PBE0 gives monoclinic Be1 La2 O4 in P2₁/c, No. 14 a PBE0 band gap of 6.28 eV.